* the gas-phase dissociative electron attachment e⁻ + RuOCl4 → RuCl4⁻ + O: CCSD(T)//ωB97X-D3(BJ) (remark: not checked against measurements; a large triples correction) 0 K thermochemical limit for the reaction -0.76 eV
* amorphous indium gallium zinc oxide with an atomic ratio of In:Ga:Zn = 10:1:1, O atom (neighbours In at 2.17 Å (which has 4 O), In at 2.18 Å (6 O), In at 2.21 Å (6 O), In at 2.39 Å (6 O); 3.0 Å from the defect) at an O vacancy (charge +1; the missing O was bonded to 3 In; nearest metals In at 2.0 Å, In at 2.2 Å, In at 2.3 Å, In at 3.1 Å and In at 3.6 Å): HSE06 on r2SCAN geometries (remark: a learned potential made the glass; it may ionize in a larger cell; this form is never the stable one in HSE06) s contribution to the local spin moment in the PAW sphere 0.006 electrons, atomic p spin population (PAW sphere) 0.038 electrons
* aluminium nitride, pair made of an O substitutional on N and a C substitutional on N (O(N)–C(N)), charge-state-specific ground-state geometry: HSE (remark: the pair may not be bound; not checked against measurements) lowest of the three principal elastic dipole components, charge +2, Fermi level pinned to the VBM (positive = lattice dilation) -2.6 eV, middle of the three eigenvalues of the elastic dipole P, charge state q = +2, Fermi level pinned at the VBM, P > 0 for expansion 3.3 eV, largest principal value of the elastic dipole tensor in charge state +2 with the Fermi level at the VBM (positive for lattice expansion) 14.4 eV
* e + AlFCl → Cl + AlF+ + 2e (dissociative ionization, gas phase): r2SCAN-D4//ωB97X-D3(BJ) (remark: not checked against measurements) 0 K thermochemical limit for the reaction 12.63 eV
* (Ca, Hf)-codoped w-GaN with Ca on 25% and Hf on 25% of cation sites, σ = 0, single SQS configuration, Ga₂₄Ca₁₂Hf₁₂N₄₈: LDA (remark: not checked against measurements) unit-cell parameter a 3.418 angstrom, c-axis length 5.225 angstrom
* amorphous Al₂O₃ with a surface OH density of 7.2 nm⁻², S atom (in a molecule with no bond to the surface; bonded to H and C) of intact adsorbed PhSH, at a coverage of 0.90/nm²: r2SCAN ΔSCF on r2SCAN+rVV10 geometries (remark: not checked against measurements; one small patch, and a learned potential made the glass; the surface is metastable, as it has a lower form) core-level S 2p3/2 binding-energy shift (relative to S bonded to H and C in gaseous PhSH) 0.11 eV, initial-state part of the S 2p3/2 shift (relative to S bonded to H and C in gaseous PhSH) 1.05 eV, final-state (screening) part of the S 2p3/2 shift (relative to S bonded to H and C in gaseous PhSH) -0.94 eV
* vacancy-compensated Sr-doped Pca2₁ ZrO₂, Sr on 6.25% of cation sites and vacancies on 3.12% of O sites, (111)-oriented film at -2% biaxial strain, single Zr₃₀Sr₂O₆₂ special quasirandom structure: r2SCAN+rVV10 mean Sr charge state from Bader partitioning, positive for electron loss 1.60 e, mean Zr charge state from Bader partitioning, positive for electron loss 2.68 e, mean O charge state from Bader partitioning, positive for electron loss -1.35 e
* Si0.5Ge0.5(100)-(2×1), with one Cl on each dimer atom, etch step (*Si)SiCl3 + Cl(g) → *Si• + SiCl4(g) (Cl• breaking the last Si-Si back bond; once the site has reacted with 2 Cl2), 1.22 nm² cell: rev-vdW-DF2//r2SCAN+rVV10 (remark: not checked against measurements; includes the strain of a crowded layer; one random arrangement of the alloy; other bonds change too) E_des(product) 0.30 eV
* CHCHCCHCH* → CHCHCCH* + CH* on Co/Si-terminated CoSi₂(110): r2SCAN+rVV10//rev-vdW-DF2 (remark: not checked against measurements) reaction energy with each species adsorbed separately 0.77 eV
* amorphous-phase ZrF₄, reaction ZrCl4* → Zr vacancy + ZrCl4(g) at a top Zr atom (originally bonded to 6 F), 1.39 nm² slab cell: HSE06-D3(BJ)//r2SCAN+rVV10 (remark: not checked against measurements; a state may be metastable; one site of one small amorphous model) desorption energy (E_des) of the etch product 1.44 eV
* CF₂ on hydroxylated β-phase Ga₂O₃(010), 5.8 terminal and 5.8 bridging OH per nm², coverage 0.73 per nm², reacted: CHOF2 (with OH from the surface, on Ga): rev-vdW-DF2//r2SCAN+rVV10 (remark: not checked against measurements; other products may be lower) reactive adsorption energy from the gas (negative if exothermic) -1.91 eV
* gaseous HfOBr, name: bromooxohafnium: ωB97M-V without VV10//ωB97X-D3(BJ) molecular dipole moment 4.33 D
* gas-phase reaction Hf(OMe)3(OEt) → Hf(OH)(OMe)3 + C2H4: ωB97M-V//PBE0-D3(BJ) (remark: not checked against measurements) ΔH(298 K) of reaction 60.4 kJ/mol, Gibbs free energy change of the reaction at 298 K and 1 bar 9 kJ/mol, Gibbs free energy change of the reaction at 500 K and 1 bar -29 kJ/mol, Gibbs free energy change of the reaction at 700 K and 1 bar -68 kJ/mol
* H-passivated Si(111) with a single H on every outermost Si atom, reaction Si-H* + BCl3 → Si-BCl2* + HCl (ligand exchange on a hydrogen-ended surface), A_cell = 1.15 nm²: r2SCAN+rVV10 new B-Si bond length in the product 2.02 angstrom
* α-cristobalite SiO₂(101) with 4.9 Q³ silanols/nm², surface O atom (bonded to Si, and to Zr of the adsorbate; 0.3 Å below the adsorbate-free surface's top heavy atom) beside the adsorbed product of the step O-ZrCl3* + NH3 → O-ZrCl2(NH2)* + HCl (earlier: ZrCl4 binds at O-H and loses Cl as HCl), at a coverage of 0.61/nm²: r2SCAN+rVV10 (remark: the product may have lower forms) oxygen–silicon bond length 1.62 angstrom, O–Zr(ads) bond length 1.94 angstrom
* Os2Al3 (space group I4/mmm), Al vacancy, the 2a Al site: RPBE + defect scattering theory (remark: not checked against measurements; spin-orbit coupling would change it) direction-averaged residual resistivity per atomic percent in the dilute limit 34.8 μΩ cm per at.%
* gas-phase dissociative electron attachment e⁻ + SiMe2(NEt2) → SiMe2⁻ + NEt2: r2SCAN-D4//ωB97X-D3(BJ) (remark: not checked against measurements) 0 K thermochemical limit for the reaction 2.27 eV
* bare RuAl(110) surface, surface Ru atom (bonded to 6 Al and 4 Ru, and to 2 C of the adsorbate; 0.2 Å above the adsorbate-free surface's top heavy atom) beside intact adsorbed hexafluoroacetylacetone (enol), at a coverage of 1.00/nm²: r2SCAN ΔSCF on r2SCAN+rVV10 geometries (remark: its lab check passed, but had no case like this; its calibration, in a metal, may not carry over) Ru 3d5/2 binding energy (referenced to the Fermi level, calibrated to one measured line) 279.00 eV
* rutile TiO2 (space group P42/mnm), W on Ti's site, charge +1, spin 1/2, about D2h symmetry, nucleus: W with 6 O at 1.91 to 1.98 Å, part of the defect and with the most spin: HSE local spin population from Voronoi analysis 0.659 electrons, atomic s spin population ρs (PAW sphere) 0.052 electrons, PAW-sphere p spin population of the atom 0.002 electrons, atomic d spin population ρd (PAW sphere) 0.652 electrons
* AlN (wurtzite), Sc content 25% of cation sites, biaxially strained (+3%) (0001) film, single Al₃₆Sc₁₂N₄₈ SQS, coherent polarization reversal through the layered hexagonal phase: r2SCAN+rVV10 half of the polarisation reversal 2P_s along the c-axis 96.6 μC/cm2, mean anion displacement between the two polarization states, relative to the cations 0.890 angstrom, path-averaged Z* per anion -3.11 e
* fluorinated monoclinic HfO₂(1̄11) surface with 18.3 F atoms per nm², one impact of a neutral 5 eV H atom, incident along the normal, aimed at a point 0.1 Å from the highest Hf atom, on a line that passes 0.54 Å from F 1.8 Å above the top and 0.10 Å from Hf at the top, slab at 0 K: r2SCAN molecular dynamics (remark: the total energy wasn't well conserved; one trajectory, not a mean) kinetic energy of all atoms neither sputtered nor reflected at the end of the run (103 fs) 0.33 eV, ΔPE at the last time step (103 fs) 0.43 eV, energy transferred to the surrounding solid, modelled by damping, over the full 103 fs trajectory 0.02 eV
* tetragonal copper dialuminide (space group I4/mcm), iodine trapped by the copper vacancy: r²SCAN (remark: not checked against measurements; the small cell strains the interstitial, raising its energy) log10 of the vacancy concentration per host atom required to trap 50% of the I at 100 °C -30.1, log10 of the vacancy concentration per host atom required to trap 50% of the I at 400 °C -17.0, log10 of the vacancy concentration per host atom required to trap 50% of the I at 800 °C -10.9
* O-transfer step from adsorbed HCHO to the W(110) surface, HCHO* → CH₂* + O*: harmonic transition-state theory on rev-vdW-DF2 (remark: this method missed its lab check on barriers) log10 kf(200 °C) in s⁻¹ 10.3, log10 kf(300 °C) in s⁻¹ 10.8, log10 kf(400 °C) in s⁻¹ 11.2, log10 of the backward rate constant in site⁻¹ s⁻¹ at 300 °C and unit coverages -4.8, log10 of the reaction probability per gas-surface collision at 300 °C 0.0
* gas-phase dissociation AlMe2(SiCl3)⁻ → AlMe2⁻ + SiCl3: ωB97M-V//ωB97X-D3(BJ) (remark: not checked against measurements) D(0 K) 3.37 eV